[r2SCAN+rVV10] MoSe4W in Pmma, no. 51, 2D slab, 4 layers: ionization potential = 5.10 eV
[vdW-DF-cx] BrIPb in R3m, no. 160, 2D slab, 3 layers (remark: doubtful): ionization potential = 5.94 eV
[HSE06@PBE] hexagonal zinc selenide (10-10) surface, 3.5 Å film: ionization potential = 6.39 eV; vs measured: ZnSe (F-43m): ionisation energy 6.82 eV (vacuum-cleaved surface)
[LDA] GaInS2 in R3m, no. 160, 2D slab, 1 layer (remark: doubtful): ionization potential = 6.41 eV
[HSE06] θ-alumina (100) surface in C2/m, no. 12, 17.4 Å film: ionization potential = 8.13 eV
[r²SCAN] CdMg2O4Zn (010) surface in Cm, no. 8, 8.4 Å film: ionization potential = 5.86 eV
[HSE06@PBE] Al6As3SbP2 in Cm, (010) surface, 18.1 Å film: ionization potential = 5.49 eV
[SCAN] As2Se3 in C2/m, sheet, 4 layers: ionization potential = 5.30 eV